Computed values

Tl2SbF5 (Cmcm) | r2SCAN+rVV10 shifted to the HSE06 gap | refractive index at 589 nm (along a): 1.96 | refractive index at 589 nm (along b): 1.87 | refractive index at 589 nm (along c): 1.94
Ga2Pd2Sr3 (Pbcm, No. 57) | r2SCAN meta-GGA | resistivity times mean free path along worst axis: 63.6 ×10⁻¹⁶ Ω m²
DyNi2P2 (I4/mmm) | r2SCAN meta-GGA | colour CIELAB (L*): 72 | colour CIELAB (a*): 2 | colour CIELAB (b*): 1 | colour CIELAB (C*): 2
PtSiY (I41md, No. 109) | r2SCAN meta-GGA | plasma frequency: 4.37 eV | rms Fermi velocity: 5.34 ×10⁵ m/s | resistivity times mean free path: 14.0 ×10⁻¹⁶ Ω m² | lowest plasma frequency: 3.99 eV | highest plasma frequency: 4.55 eV | resistivity times mean free path along best axis: 12.5 ×10⁻¹⁶ Ω m²
Ca2Ge2Zn (C2/m, No. 12) | r2SCAN meta-GGA | shear modulus: 40.9 GPa | Young's modulus: 98.7 GPa | Poisson ratio: 0.21 | density: 4.37 g/cm³ | hydrostatic bulk modulus: 55.9 GPa | universal anisotropy index: 0.11
FeLi2O4Sc (Imma, No. 74) | r2SCAN+U shifted to the HSE06 gap | refractive index at long wavelengths: 2.01 | electronic permittivity: 4.02 | refractive index at 589 nm: 2.07 | birefringence at long wavelengths: 0.025 | birefringence at 589 nm: 0.039 | Abbe number: 22
Ti4GeC2Bi (P-6m2) | r2SCAN meta-GGA | plasma frequency: 4.94 eV | rms Fermi velocity: 4.95 ×10⁵ m/s | resistivity times mean free path: 10.7 ×10⁻¹⁶ Ω m² | lowest plasma frequency: 2.24 eV | highest plasma frequency: 5.84 eV | resistivity times mean free path along best axis: 7.80 ×10⁻¹⁶ Ω m²
Y2MnRu3 (P63/mmc) | r2SCAN meta-GGA | states at the Fermi level per eV per atom of its element (Y 4d): 0.48 | states at the Fermi level per eV per atom of its element (Mn 3d): 0.49 | states at the Fermi level per eV per atom of its element (Ru 4d): 0.87
EuWF6 (C2/m) | HSE06 hybrid DFT | calculated band gap: 0.4 eV
Cr2S4Zr (C2/m, No. 12) | r2SCAN meta-GGA | nearest neighbours (Cr–S): 2.39 Å | nearest neighbours (Zr–S): 2.57 Å
Cs3PaPb2S6 (C2/m, No. 12) | r2SCAN+rVV10 | electrons per atom (filled shells, Cs 5p): 6.0 | band centre from the valence band top (filled shells, Cs 5p): -8.26 eV | electrons per atom (filled shells, Pb 6s): 1.9 | band centre from the valence band top (filled shells, Pb 6s): -6.35 eV | electrons per atom (filled shells, Pb 6p): 1.5 | electrons per atom (filled shells, Pa 6d): 2.7
FeTe4V2 (C2/m, No. 12) | r2SCAN meta-GGA | mean Bader basin volume (Fe): 13.2 Å³ | mean Bader basin volume (V): 12.2 Å³ | mean Bader basin volume (Te): 33.0 Å³